First-principles data

HSE06 (relaxed in HSE06) predicts that V_O in a-In-Sb-O (In:Sb = 5:1) (remark: a learned potential made the glass; not checked against measurements) has a site-to-site spread (SD) of the lowest single-jump vacancy barrier, q = +2 of 0.23 eV. HSE06 (relaxed in HSE06) gives O vacancy in a-SnO2 (remark: a learned potential made the glass; not checked against measurements) a site-to-site spread (SD) of the lowest single-jump vacancy barrier, q = +2 of 0.42 eV. DD-PBE0 predicts that F_O in amorphous In-Ga-Zn-O (In:Ga:Zn = 2:1:1) (remark: a learned potential made the glass; not checked against measurements; a lower hop is often missed; one hop doesn't show how mobile it is) has a σ(E_m,min) over sites, F single hop, q = +1 of 0.63 eV. HISS predicts that O at an interstitial site in amorphous In-Ga oxide (In:Ga = 2:1 at. ratio) (remark: a learned potential made the glass; not checked against measurements; it may sooner change its charge at most sites; a lower hop is often missed) has a standard deviation over sites of the lowest single-hop barrier (charge 0, the O-O bond passes to another pair of O) of 0.36 eV. HSE06 (relaxed in HSE06) gives interstitial O in amorphous In-Ga-Zn oxide (In:Ga:Zn = 1:3:2) (remark: a learned potential made the glass; not checked against measurements; it may sooner change its charge at most sites; a lower hop is often missed) a standard deviation over sites of the lowest single-hop barrier (charge 0, the O-O bond passes to another pair of O) of 0.23 eV.